According to DFT (r2SCAN), NaC2S2 in C2/m, monoclinic has a theoretical density of 1.831 g/cm³, a ⟨dNN⟩ of 1.830 Å, a cell length a of 7.296 Å, a b of 12.59 Å, a c of 5.337 Å and a β (conventional cell) of 124.6 deg.